Calculated properties

NiAg (space group Pmma) was studied in r2SCAN meta-GGA (remark: doubtful), where its lowest optical-branch frequency at the BZ center (negative for an imaginary mode) equals 72.23 cm⁻¹. the Co-Ru-Ni-Cu compound Co<sub>2</sub>RuNiCu<sub>3</sub> (space group Amm2) was studied in r2SCAN meta-GGA, where its DOS within ~0.4 eV of E<sub>F</sub> equals 0.732 states/eV per atom, its spin polarisation of the electronic states near the Fermi level equals -42.28 % and its maximum spin magnetic moment on a single atom equals 1.992 μB. Within DFT (PBEsol), α-AgS<sub>2</sub>Sb (space group C2/c) (+1.2% biaxial strain in the (100) plane) (remark: doubtful) is found to have a hole eff. mass (directional harmonic avg.) of 0.858 m0. Within MACE-MPA-0 (machine-learned potential), cadmium mercury selenide (CdHgSe<sub>2</sub>) (space group P4/mmm) is found to have a bulk modulus of 53 GPa. AgBC<sub>4</sub>P<sub>4</sub> (space group P-43m) was studied in HSE03 (remark: doubtful), where its hole eff. mass (directional harmonic avg.) equals 2.349 m0. Sr2Pt6Si (space group C2/m) (+3% uniaxial strain along [100]) was studied in r2SCAN meta-GGA, where its distance from Pt to its farthest first-shell neighbor equals 3.178 Å and its average Poisson strain equals -0.908 %. Within evGW0@PBEsol, strontium hafnium zirconium oxide (Sr<sub>2</sub>Hf<sub>2</sub>ZrO<sub>8</sub>) (space group C2/m) is found to have a computed electronic band gap of 6.48 eV. the Y-Ir-Au compound Y<sub>4</sub>Ir<sub>3</sub>Au (space group P4/mmm) was studied in vdW-DF (remark: doubtful: it includes the strain energy of another functional's geometry), where its E<sub>form</sub> equals -0.95 eV per atom.